First-principles data

When Zr-site Ge complexed with Zr-site Mg in monoclinic ZrO<sub>2</sub> (charge -1, spin 1/2, about C1 symmetry, nucleus: O with 1 Ge at 1.85 Å and 1 Zr at 2.16 Å, with the most spin) is calculated with r²SCAN on HSE06 geometries (remark: this charge is never the stable one; in a test radical the isotropic part was over 25% off the all-electron value), the Fermi contact hyperfine coupling a<sub>iso</sub> of ¹⁷O is -84.1 MHz and the ¹⁷O dipolar hyperfine coupling T (A∥ = a<sub>iso</sub> + 2T) is -89.7 MHz.
When a Ga atom (bonded to 4 O; 3.62 Å from the defect) at an O vacancy holding two H (charge 0; as two H on metals; the missing O was bonded to 1 In, 1 Ga and 1 Zn; nearest metals Zn at 1.8 Å, Ga at 2.1 Å, In at 2.6 Å, Ga at 3.1 Å and Ga at 3.2 Å) in amorphous InGaZnO_x (In/Ga/Zn molar ratio 1/2/1) is calculated with LAK on r²SCAN geometries (remark: such values missed their lab check; a learned potential made the glass), the quadrupole interaction constant C_Q of the ⁷¹Ga nucleus is 15.3 MHz.
When the etch step (*Si)2SnF2 → the surface without it + SnF2(g) (SnF2 leaving; once the site has reacted with 1 F2; Sn in place of the reacting Si atom) on Si(100)-(2×1), with one F on each dimer atom (1.18 nm² cell) is calculated with rev-vdW-DF2//r²SCAN+rVV10 (remark: r2SCAN+rVV10 missed its lab check on barriers; a higher saddle may lie on the way; the saddle covers only a later part of the step; the saddle may be that of another motion), the activation energy E<sub>a</sub> is 0.76 eV and the ΔE<sub>overall</sub> (maximum of later-state minus earlier-state energy, incl. desorption) is 1.52 eV.
We ran r²SCAN+rVV10 on β-Si<sub>3</sub>N<sub>4</sub>(10-10) with 4.5 NH<sub>2</sub> per nm² and 4.5 NH per nm², after exchanging 4.5 NH<sub>2</sub> per nm² for Cl (A = 1.32 nm² per surface cell) and found that its highest occupied state of the slab's upper half relative to the vacuum level is -6.18 eV and its conduction band minimum of the slab's upper half relative to vacuum is -1.48 eV.